Task: estimate the HSE06@PBE result for trigonal Se (#154).
Answer: calculated band gap 1.0 eV
In experiments on it, the band gap is 1.8 eV (0 K).